Computed values

[r2SCAN meta-GGA] anatase-type ZrO2 [No. 141], Zr-site La, 1/18 substitution: substitution energy = 4.2 eV
[PET-OMat-S (machine-learned potential)] AlGaIn2P3Sb [No. 25]: energy of mixing from Ga3AlP3Sb and In3AlP3Sb in the Pmm2 structure = 4.137 meV/atom
[r2SCAN meta-GGA] rock-salt AlAs: lattice constant a = 5.260 Å
[DFT (PBEsol)] ZrGeO4 [Cmmm]: lattice constant a = 6.538 Å, lattice constant b = 6.677 Å, lattice constant c = 3.057 Å, density = 5.670 g/cm³, mean distance to the nearest neighbour = 1.942 Å, mean distance from Zr to its 6 nearest neighbours = 2.076 Å